Calculated properties

formula, symmetry, system, theory, remark, result
gaseous W(O)HCl3, -, -, PBE0-D3(BJ), -, d_W-O (central atom-ligand bond) 1.667 Å; d_W-H (central atom-ligand bond) 1.689 Å; shortest centre–ligand W–Cl bond length 2.264 Å; upper end of the range of central W to ligand Cl distances 2.279 Å; IAO atomic charge at the W centre 1.45 e; atoms-in-molecules (AIM) charge of the central W atom 2.52 e
initially clean Si(100)-p(2×2) with buckled dimers after adsorption of 10.2 H atoms per nm², -, "removal of one surface atom as SiH2(g), simulation cell with a 1.18 nm² cross-section parallel to the surface", r²SCAN+rVV10, "not checked against measurements; a rebuilt layer, which a real surface needn't reach; an upper bound", "lowest removal energy found among the sites, with any ligands supplied by the surface 4.84 eV"
bimolecular gas-phase exchange WCl₅ + Zn(C₂H₅)₂ → W(C₂H₅)Cl₄ + Zn(C₂H₅)Cl, -, -, ωB97X-D3(BJ), -, activation entropy at 298 K and 1 bar relative to the separated reactants on the doublet surface -189.9 J/(mol K); ΔE_ZPE (doublet TS minus separated reactants) 3.4 kJ/mol
amorphous-phase Ga₂O₃, -, "Ga atom (neighbours O at 1.90, 1.91 and 1.91 Å; H at 2.13 Å; nearest metal Ga at 2.96 Å; 1.97 Å from the defect) with the most spin in its sphere at an O vacancy holding one H (charge 0; as H on metal; the missing O was bonded to 3 Ga; nearest metals Ga at 1.8 Å, Ga at 2.0 Å, Ga at 2.2 Å, Ga at 3.2 Å and Ga at 3.3 Å)", HSE06 on r²SCAN geometries, a learned potential made the glass; this form is never the stable one in HSE06, s-channel spin population in the atom's projector augmented-wave sphere 0.239 electrons; p spin population ρ_p inside the atom's PAW sphere 0.125 electrons; local d spin magnetization in the PAW sphere -0.001 electrons
ScSi, Cmcm, off-center Cl on Sc's site, RPBE, not checked against measurements, "formation energy relative to the most stable Cl site in the extreme Sc-rich limit, where a native defect has zero formation energy 5.74 eV; formation energy relative to the most stable Cl site in the extreme Si-rich limit, where a native defect has zero formation energy 0.00 eV; relative formation energy of Cl (most stable site = 0) at chemical potentials midway between the two limits 2.49 eV"
IrH(PF3)4 adsorbed on Si-terminated IrSi(011) (axes b < a < c) precovered with 5.1 Cl per nm², -, 1.57 nm² of surface per periodic cell, optB88-vdW//rev-vdW-DF2, "a rough estimate, and no saddle", E_pen through the adlayer (relative to the gas phase) 0.30 eV
restructured amorphous SiO₂ surface bearing free OH groups following uptake of 0.7 HCl per nm², -, simulation cell with a 1.45 nm² cross-section parallel to the surface, r²SCAN+rVV10, "a rebuilt layer, which a real surface needn't reach; one patch of a glass that a learned potential made", number of severed backbonds in the slab cell 2
W, Im3̄m, "Heᵢ, at the energy minimum of the migration path", RPBE, the same calculation in PBEsol missed its lab check, trace of the relaxation volume tensor 6.0 Å3
cyclo[CH₂CH₂CH₂CH₂CH₂CH₂](ads) on Ni(111), -, -, rev-vdW-DF2, this method missed its lab check, adsorption energy ΔE_ads (exothermic negative) -0.60 eV; formation energy with CH₄(g) and H₂(g) as reference states 3.21 eV
fluorite CaF₂, -, B_Ca, r²SCAN with HSE06 band edges, an unsure finite-size correction; the host's gap may be too narrow; this method missed its lab check, charge-state transition level (3−/2−) referenced to the VBM 9.12 eV; charge-state transition level (3−/2−) under the CBM 0.33 eV
Pca2₁ ZrO₂ with an uncompensated oxygen-vacancy concentration of 1.56% of the O sublattice, -, "homogeneous switching via polar/spacer layer exchange, stress-free Zr₃₂O₆₃ cell", r²SCAN+rVV10, not checked against measurements, switching barrier E_b 41.4 meV per formula unit; energy difference between the reversed and initial states at fixed dopant positions 7.8 meV per formula unit; half of the polarisation reversal 2P_s along the c-axis 54.4 μC/cm²
hexagonal GaN, -, "(B_Ga + Nᵢ) complex, charge 0, spin 1/2, about Cs symmetry, nucleus: Ga with 4 N at 1.91 to 1.95 Å, 3.64 Å from the atom with the most spin, mean of 2 alike", PBEsol on HSE06 geometries, the isotropic part lacks core polarization, ⁶⁹Ga isotropic hyperfine coupling 16.8 MHz; ⁶⁹Ga anisotropic hyperfine parameter b (A∥ = a + 2b) 1.25 MHz
W₂N, I4₁/amd, -, r2SCAN meta-GGA, not checked against measurements; the phonons aren't converged; the lattice has imaginary phonons at 295 K in one or more functionals, "(ρ₀λ)_a, constant mean free path 8.13 ×10⁻¹⁶ Ω m²; ρλ along the c axis at constant λ 10.5 ×10⁻¹⁶ Ω m²; direction-averaged ρ₀λ product (constant mean free path approximation) 8.79 ×10⁻¹⁶ Ω m²"
initially bare wurtzite ZnO(101̄0) with 6.0 O/nm² each replaced by 2 F, -, simulation cell with a 1.34 nm² cross-section parallel to the surface, RPBE//r²SCAN+rVV10, -, "modification-induced vacuum level shift, measured against the potential deep inside the slab 1.31 eV"
amorphous In-Ga-Zn oxide (In:Ga:Zn = 3:1:2), -, "In atom (bonded to 5 O; to 6 O without the defect; 2.63 Å from the defect) at an O vacancy (charge 0; the missing O was bonded to 1 In, 1 Ga and 2 Zn; nearest metals Ga at 1.7 Å, Zn at 1.8 Å, Zn at 1.9 Å, In at 2.6 Å and Ga at 3.3 Å)", r2SCAN meta-GGA, "such values missed their lab check, which had only other elements; a learned potential made the glass", quadrupole coupling constant C_Q of ¹¹⁵In 214 MHz; asymmetry parameter of the nuclear quadrupole interaction 0.21
CuI* dissociation to Cu* and I* on the Cu(111) surface, -, -, optB88-vdW//rev-vdW-DF2, the same calculation in rev-vdW-DF2 missed its lab check, barrier height from the adsorbed reactant to the transition state 0.12 eV; energy of the activated complex relative to the reactant in the gas phase -2.49 eV
a-InGaZnO₄ (6.9 OH/nm²), -, "surface O atom (bonded to H and In, and to Al of the adsorbate; donating an H bond to O; 0.2 Å above the adsorbate-free surface's top heavy atom) beside reacted AlMe3 (split into C2H6Al (on O) and CH3 (on Ga)), surface concentration Γ = 0.86 nm⁻²", r²SCAN+rVV10, "one small patch, and a learned potential made the glass; the surface is metastable, as it has a lower form; other products may be lower", r(O-H) 0.97 Å; r(O-In) 2.14 Å; O(surface)-Al(adsorbate) bond distance 1.86 Å; H···A contact length of the donated hydrogen bond (A = O) 2.24 Å
hexagonal La2O3, P-3m1, "Al on La's site next to F on O's site, in its lowest form at each charge", r2SCAN meta-GGA, not checked against measurements, "charge-state +1 relaxation volume, Fermi level pinned to the valence band edge -3.6 Å3; V_rel (q = +1, E_F = CBM) -3.3 Å3; biaxial strain coefficient of the formation energy ((001) plane, tensile strain positive) in charge state +1, Fermi energy at the valence-band maximum 239 meV/%; strain derivative of the defect formation energy for uniaxial stress along [100] (tensile strain positive), charge state +1, E_F at the VBM, minimum over defect orientations 16 meV/%; maximum strain derivative of the defect formation energy over orientations, uniaxial tension along [100], charge state +1, Fermi level at the VBM 60 meV/%"
Zr(GeH₃)Cl₃⁺ → GeH₃⁺ + ZrCl₃ (gas phase), -, -, ωB97M-V//ωB97X-D3(BJ), not checked against measurements, ΔE_diss(0 K) 1.32 eV
substitutional fluorine impurity (F_O) in an amorphous oxide of In and Ga in the atomic ratio 1:5, -, "Fermi level at the CB minimum, reservoirs ½F₂ and ½O₂", r2SCAN meta-GGA, "a learned potential made the glass; not checked against measurements; some of its traps are shallow in r2SCAN, and may ionise in a larger cell", standard deviation of the defect formation energy across sites (q = -1) 0.35 eV
BN, F-43m, "O on N's site next to O on N's site, charge 0", r2SCAN meta-GGA, such values missed their lab check, "initial-state N 1s BE shift vs. the perfect crystal (avg. of 2 atoms, 2.1 Å from defect center) 0.06 eV; initial-state N 1s BE shift vs. the perfect crystal (avg. of 2 atoms, 3.1 Å from defect center) 0.10 eV; initial-state N 1s BE shift vs. the perfect crystal (avg. of 2 atoms, 3.4 Å from defect center) 0.07 eV; initial-state N 1s core-level shift ΔE_B with respect to the perfect crystal for the atom at 3.6 Å from the defect centre 0.08 eV; initial-state N 1s core-level shift ΔE_B with respect to the perfect crystal for the atom at 3.8 Å from the defect centre -0.43 eV"
gas-phase reaction MoCl₃I⁻ → MoCl₂I⁻ + Cl, -, -, ωB97M-V//ωB97X-D3(BJ), not checked against measurements, ΔE_diss(0 K) 3.63 eV
hexagonal CdS, -, "Ti_Cd, at the chemical-potential limit giving the lowest formation energy, Δμ(Ti) = -1.85 eV, Δμ(Cd) = -0.01 eV (elemental references)", r²SCAN+rVV10 with HSE06 band edges, not checked against measurements, defect formation energy of the +2 charge state for E_F at the valence band edge -1.74 eV; defect formation energy of the +1 charge state for E_F at the valence band edge -0.62 eV; defect formation energy of the 0 charge state for E_F at the valence band edge 1.37 eV; defect formation energy with E_F halfway between the VBM and CBM 0.49 eV
Cu_4 on clean monoclinic ZrO₂(1̄11), -, no reaction with the surface, rev-vdW-DF2, the same calculation in r2SCAN+rVV10 missed its lab check, energy of the heaped or upright form less the flat-lying form 0.30 eV
Sr₂Pd₂Al, Fdd2, r2SCAN-optimized geometry with lattice parameters c < a < b, PBEsol + Boltzmann transport with a constant relaxation time, the same calculation in r2SCAN missed its lab check on Hall coefficients for a constant mean free path; the mean Hall coefficient's sign depends on the scattering that is assumed, "295 K ordinary Hall coeff. (low field, B along a, − for electrons, + for holes) -6.76 ×10⁻¹⁰ m³/C; low-field ordinary Hall constant at 295 K for a field applied along the b direction (positive if hole-like) -2.51 ×10⁻¹⁰ m³/C; normal Hall coefficient at 295 K in a weak magnetic field parallel to c (negative for n-type conduction) -12.2 ×10⁻¹⁰ m³/C; 295 K ordinary Hall coeff. (low field, avg. over directions, − for electrons, + for holes) -7.15 ×10⁻¹⁰ m³/C"
amorphous In-Ga-Zn oxide (In:Ga:Zn = 5:1:6), -, "O atom (bonded to 2 In and 1 Zn; 2.67 Å from the defect) at an O vacancy holding one H (charge +1; as H on metal; the missing O was bonded to 2 In and 2 Zn; nearest metals Zn at 2.0 Å, In at 2.2 Å, Zn at 2.2 Å, In at 2.3 Å and Ga at 3.7 Å)", LAK on r²SCAN geometries, such values missed their lab check; a learned potential made the glass, NQCC C_Q for ¹⁷O 4.93 MHz
gaseous GeCl(NH2)⁺, -, "doublet, cation of: amidochlorogermanium", ωB97X-D3(BJ), -, germanium–chlorine distance 2.072 Å; germanium–nitrogen distance 1.746 Å; Cl–Ge–N angle 118 degrees
first intermediate in the cleavage of the Sn–O bond of the SnO₂ cluster model Sn(OH)₃-OSn(OH)₃ by HF₂⁻ in water, -, "3 further explicit waters, etchant at 1 mol/L, a path on which the metal first binds the new group; at this point: with the bond whole and a new group other than water on the metal", B3LYP-D4/C-PCM, -, length of the Sn–O bond to the leaving group 2.081 Å; internuclear separation R(Sn–F) of the new bond 2.015 Å; entering group–reaction centre–leaving group bond angle 86 degrees
4H-SiC (0001̄) surface with all dangling bonds capped by H, -, "neutral B atom on Si's site, cell cross-section 0.98 nm² parallel to the surface", RPBE//r²SCAN+rVV10, r2SCAN+rVV10 missed its lab check, "E_seg(6→2), negative = favourable -0.34 eV; E_seg, 6th → 4th layer (negative if favorable) -0.01 eV"
monoclinic HfO₂, P2₁/c, "(Ta_Hf + Hᵢ) complex, charge 0, C1 symmetry, local vibrational mode: the 2nd highest of 3", r2SCAN meta-GGA, -, harmonic vibrational frequency 1284 cm-1; harmonic frequency with the defect's H replaced by D 935 cm-1
interstitial Sb in a-SiCN:H with 39 at.% H, -, "charge state q = 0, lowest-energy site per supercell, averaged over supercells", DD-PBE0 on r²SCAN geometries, not checked against measurements; the glass is a bond-switching model; the glass settled further in some cells, solution energy relative to an isolated Sb atom -1.02 eV
the reaction cyclo[C(CH3)CH2CH2CHCH]* → MeCpH* + H* on Pt(111), -, MeCpH: 1-methylcyclopentadiene, RPBE//rev-vdW-DF2, not checked against measurements, "energy change of the surface reaction, each species adsorbed on its own -0.08 eV"